- an As vacancy with added F near the interface of Al2O3 on cation-terminated In0.5Ga0.5As(001), 4.9 Å into the In0.5Ga0.5As from interface 1, the upper cation-terminated (001) face of In0.5Ga0.5As against Al2O3: HISS (remark: one site in one model; shallow levels aren't counted; includes a wider rearrangement of the stack) thermodynamically stable charge state for EF at the In0.5Ga0.5As valence band maximum 2 e, stable charge state for the Fermi level at the In0.5Ga0.5As conduction band minimum 0.00 e